DFT results

Compound & Space group & Case & Theory & Remark & Result \\
\hline
GaN & - & Ca$_\text{Ga}$-Ge$_\text{Ga}$ complex, in its lowest form at each charge & HSE06 & not checked against measurements & lowest principal value of the force dipole tensor at defect charge q = 0 (positive when it dilates the crystal) 10.4 eV; middle principal value of the elastic dipole tensor P$_{ij}$ at q = 0 (positive = expands the crystal) 12.7 eV; highest principal component of the elastic dipole tensor, P$_{max}$ (charge state 0, positive for expansion of the host) 13.1 eV \\
Hf(NMe2)4 adsorbed on bare tetragonal SrTiO3(001), TiO2-ended & - & coverage 0.83 per nm², intact & RPBE-D3//r2SCAN+rVV10 & not checked against measurements; partly dissociated, with a bond stretched by over 18%; the real surface's reconstruction is left out; at best metastable, as a reacted form is lower in r2SCAN+rVV10; a bond of the surface opens & adsorption energy, defined as E(adsorbate/surface) − E(surface) − E(free adsorbate) -3.74 eV \\
amorphous In-Ga-Zn oxide (In:Ga:Zn = 4:2:3) & - & O atom (bonded to 2 In and 1 Ga; 3.72 Å from the defect) at an O vacancy holding one H (charge -1; as H on metal; the missing O was bonded to 3 In and 1 Zn; nearest metals In at 2.0 Å, In at 2.0 Å, Zn at 2.3 Å, In at 2.7 Å and Zn at 3.2 Å) & HSE06 on r2SCAN geometries & such values missed their lab check; a learned potential made the glass; it may ionize in a larger cell; metals trap two of the electrons, and in HSE06 such forms are almost never as stable as charge +1 & C_Q (e²qQ/h) of ¹⁷O 5.37 MHz \\
HCOOH* → COOH* + H* on Cp-precovered Rh(111) (1.3 Cp/nm²) & - & 1.57 nm² cell & harmonic transition-state theory on rev-vdW-DF2 & this method missed its lab check on clean surfaces' barriers & log10(k$_f$/s⁻¹) at 200 °C 9.6; log10(k$_f$/s⁻¹) at 300 °C 10.1; log10(k$_f$/s⁻¹) at 400 °C 10.5; log10 of the site-normalized backward rate constant in s⁻¹ at unit coverages, 300 °C 3.7 \\
amorphous InGaZnO_x (In/Ga/Zn molar ratio 1/3/2) & - & Ga atom (bonded to 4 O; 3.68 Å from the defect) at an O vacancy with one H 2.5 Å away (charge -1; as H on metal; the missing O was bonded to 2 In, 1 Ga and 1 Zn; the metals nearest to the vacant site are In at 1.8 Å, In at 1.9 Å, Ga at 2.3 Å, Zn at 2.5 Å and Zn at 3.7 Å) & r2SCAN & such values missed their lab check; a learned potential made the glass; metals trap two of the electrons, and in HSE06 such forms are almost never as stable as charge +1 & ⁷¹Ga C_Q 17.2 MHz; quadrupole asymmetry parameter η 0.55 \\
SiC & F$\bar{4}$3m & P_C substitutional defect at a 30° Shockley partial with C core, Burgers vector 1/6⟨112⟩, line along ⟨110⟩, glide plane (111), core structure: glide set, with its core atoms paired along the line, one defect per 12.3 Å of line & r2SCAN & - & nearest-neighbor distance of P at the dislocation core, charge state +1 1.87 Å; net atomic charge of P at the dislocation core from Löwdin population analysis, charge state +1 0.27 e; distance of the lowest-energy site from the dislocation core centre, charge state +1 0.5 Å; excess Voronoi volume, in the undecorated dislocation core, of the lowest-energy site for defect charge +1 -3.5 % \\
HCOOH(a) → HCO(a) + OH(a) on Mo(110) precovered with 1.8 × 10¹⁴ CH$_2$CHCHCH$_2$/cm² & - & 1.12 nm² cell & harmonic transition-state theory on optB88-vdW//rev-vdW-DF2 & the same calculation in rev-vdW-DF2 missed its lab check on clean surfaces' barriers; the layer has a lower arrangement that the search missed & log10(k$_f$/s⁻¹) at 200 °C 11.9; log10(k$_f$/s⁻¹) at 300 °C 12.2; log10(k$_f$/s⁻¹) at 400 °C 12.4; log10 of the site-normalized backward rate constant in s⁻¹ at unit coverages, 300 °C -1.6 \\
BN & F$\bar{4}$3m & point defect F$_\text{N}$, neutral & HSE06 (partly with r2SCAN force constants) + T-matrix & not checked against measurements; from a small supercell, whose images affect the defect strongly; rough, as a distortion around the defect is nearly unstable & first (lowest) phonon-scattering resonance frequency, from phase shifts, whether sharp or broad 4.8 THz \\
alpha-Ga2O3 & R-3c & Cu on Ga's site, neutral, 2 unpaired electrons & PBEsol & - & copper–oxygen distance for the 3 closest oxygen neighbors 1.97 Å; Cu–O stretching force constant for the 3 nearest O neighbors 4.9 eV/Å²; 4th to 6th shortest Cu–O interatomic distance 2.04 Å; Cu–O stretching force constant for the 4th to 6th nearest O atoms 2.9 eV/Å² \\
Zn$_2$SiO$_4$ in the amorphous state & - & reaction Si-O + H2 → Si-H + H-O of one molecule with one Si-O bond, at one 1.65 Å bond picked for a low product, with the attacked Si bonded to 4 O, and the leaving O to 1 Si and 2 Zn at angles of 91° and 111° to the bond & transition-state theory on r2SCAN+rVV10 & not checked against measurements; a learned potential made the glass; other bonds change too; the search is unsure in glasses with a metal; reducing the cations instead may be far more favourable; no tunnelling or back reaction & log10 rate coefficient (s⁻¹, molecule already at the bond, 400 °C) -1.8; decadic logarithm of the rate in s⁻¹, normalised per bond, with the dissolved molecules in equilibrium with 1 bar of gas at 400 °C -9.3; log10 rate coefficient (s⁻¹, molecule already at the bond, 900 °C) 4.0; decadic logarithm of the rate in s⁻¹, normalised per bond, with the dissolved molecules in equilibrium with 1 bar of gas at 900 °C -2.6 \\
α-Al$_2$O$_3$ & R$\bar{3}$c & Mg$_\text{Al}$-Zr$_\text{Al}$ complex, in its lowest form at each charge & HSEsol & not checked against measurements & relaxation volume in charge state +1 with the Fermi level at the valence band maximum 14.9 Å³; ΔV$_{rel}$ (q = +1, E$_F$ = E$_C$) 22.9 Å³ \\
reaction Pt(acac)2(g) + 3/2 SiH4(g) → Pt(s) + 3/2 SiH3OC(CH3)(CHC(CH3)(O))(g) + 1/2 CH3C(CH2)OH(g) + 1/4 C2H4(g) + 1/2 HCHO(g) & - & acac: acetylacetonate & optB88-vdW//rev-vdW-DF2 & this method missed its lab check, putting depositions too far uphill & reaction energy (electronic) -1.05 eV; ΔG$_{rxn}$ (200 °C, each gas at 1 bar) -1.41 eV; ΔG$_{rxn}$ (300 °C, each gas at 1 bar) -1.50 eV; ΔG$_{rxn}$ (400 °C, each gas at 1 bar) -1.59 eV \\
gaseous Ge(hmds)(OH) & - & name: (bis(trimethylsilyl)amido)(hydroxo)germanium & ωB97M-V//ωB97X-D3(BJ) & - & Ge(4p) character of the attached electron's orbital at the anion's equilibrium geometry 84 %; O(2p) character of the attached electron's orbital at the anion's equilibrium geometry 8 %; r.m.s. radius of the attached electron's orbital in the geometry-optimised anion 2.0 Å \\
ZrSiO4 & I41/amd & N on O's site next to N on O's site, charge -1, spin 1/2, about C1 symmetry, nucleus: N with 1 Si at 1.71 Å and 2 Zr at 2.16 to 2.26 Å, part of the defect and with the most spin & HSE06 & this charge is never the stable one & PAW-sphere p spin population of the atom 0.493 electrons \\
cleavage of the Si–O bond by aqueous HF$_2$⁻ in the Si(OSiH$_3$)(OH)$_2$-OSiH$_3$ cluster model of SiO$_2$ & - & 2 further explicit waters, etchant at 1 mol/L, associative path & ωB97M-V/C-PCM//B3LYP-D4 & this method missed its lab check & ΔG(separated reactants → reactant complex) at 25 °C 9.9 kJ/mol; G$_{rel}$ of the 1st TS (forming Si–F bond, 25 °C, zero at separated reactants) 44.0 kJ/mol; relative free energy ΔG of the adduct IM1 at 25 °C (separated reactants taken as zero) 30.0 kJ/mol; free energy of intermediate 2 (an adduct) with respect to the isolated reactants at 25 °C 36.4 kJ/mol; G(TS3, Si-O breaking) − ΣG(isolated reactants) at 25 °C 36.5 kJ/mol; relative free energy of the product complex (PC) at 25 °C, with the sum of the isolated reactants set to zero 12.9 kJ/mol \\
amorphous In-Zn oxide (In:Zn = 2:1) & - & O atom (bonded to 4 In; 2.46 Å from the defect) at an O vacancy with one H 3.8 Å away (charge -1; as H on metal; the missing O was bonded to 3 In and 1 Zn; the metals nearest to the vacant site are Zn at 1.8 Å, In at 1.8 Å, In at 2.2 Å, Zn at 2.9 Å and In at 3.2 Å) & HSE06 on r2SCAN geometries & such values missed their lab check; a learned potential made the glass; it may ionize in a larger cell; metals trap two of the electrons, and in HSE06 such forms are almost never as stable as charge +1 & C_Q (e²qQ/h) of ¹⁷O 2.84 MHz \\